At the transition-state theory with Eckart tunneling on PBE0-D3(BJ)//ωB97X-D3(BJ) level, the gas-phase reaction HfCl4 + H2O2 → Hf(OOH)Cl3 + HCl (remark: the same calculation in ωB97M-V missed its lab check on rates) shows a log10 k_HPL at 100 °C (k in cm³/molecule/s) of -14.3, a log10 k_HPL at 200 °C (k in cm³/molecule/s) of -14.3, a log10 k_HPL at 300 °C (k in cm³/molecule/s) of -14.2 and a log10 k_HPL at 400 °C (k in cm³/molecule/s) of -14.1.